Computed values

aminated monoclinic HfO2(001) (3.8 bridging NH2/nm², 3.8 bridging OH/nm²) after adsorption of 7.6 HF/nm², 1.05 nm² surface cell
functional: r²SCAN+rVV10
remark: a rebuilt layer, which a real surface needn't reach; the starting surface has a lower form
number of broken back bonds in the cell: 8

B-tantalum pentoxide (#15), N_i
functional: DFT (r2SCAN)
remark: the spin is unsure; a lower state may be missing; this charge state isn't settled
local moment on the N atom (charge 0, in its PAW sphere): 0.35 μB

bare (0001) β-Si3N4, Cl atom (bonded to Si of the surface; one of 3 alike) of reacted AlCl3 (split into Al (on N) and 3 × Cl (on Si)), θ = 0.67 nm⁻²
functional: r²SCAN ΔSCF on r²SCAN+rVV10 geometries
remark: not checked against measurements; the surface is metastable, as it has a lower form; other products may be lower
core-level Cl 2p3/2 binding-energy shift (relative to Cl bonded to Al in gaseous AlCl3): -1.32 eV
initial-state part of the Cl 2p3/2 shift (relative to Cl bonded to Al in gaseous AlCl3): 0.22 eV
final-state (screening) part of the Cl 2p3/2 shift (relative to Cl bonded to Al in gaseous AlCl3): -1.54 eV

gas-phase ion-pair process e⁻ + MoO(OH)2 → MoO(OH)⁺ + OH⁻ + e⁻
functional: ωB97M-V//ωB97X-D3(BJ)
remark: not checked against measurements; a ground state's spin is unsure
thermochemical threshold energy at 0 K: 10.55 eV

Rh(CH2CHCH) adsorbed on the Rh (111) facet
functional: r²SCAN+rVV10//rev-vdW-DF2
remark: the same calculation in rev-vdW-DF2 missed its lab check; the slab's lower magnetic state isn't used
formation energy (against Rh(s), CH4(g) and H2(g)): 3.57 eV

an isolated pair of neutral Y and Hg atoms, lowest electronic state found, head-on collision, by centre-of-mass energy
functional: scalar-relativistic MP2
remark: not checked against measurements; less sure, as one determinant describes the pair poorly
distance of closest approach (at 1 eV): 2.445 Å
distance of closest approach (at 3 eV): 2.178 Å

tetragonal (P42/nmc) ZrO2 with Sm on 6.25% of the cation sites and compensating vacancies on 1.56% of the O sites, stress-free, one quasi-random Zr30Sm2O63 cell
functional: hybrid DFT (HSE06)
remark: not checked against measurements; 4f levels left out
computed band gap (counting any defect levels): 5.68 eV

Si(100)-2×1:H, with a single H on every dimer atom, reaction SiH3Me → SiH2Me* + H* (opening one of the surface's Si-Si bonds; SiH3Me = methylsilane), cell footprint 1.18 nm², gas pressure set to 10 Pa
functional: transition-state theory on optB88-vdW//r²SCAN+rVV10
remark: r2SCAN+rVV10 missed its lab check on sticking probabilities
Arrhenius activation energy of the reaction from the adsorbed state (250 °C): 2.14 eV
log10 of the rate constant of the reaction from the adsorbed state in s⁻¹ (250 °C): -7.6
log10 of the reverse rate constant in s⁻¹ (250 °C): -7.4
log10 of the reaction probability per collision (250 °C): -20.5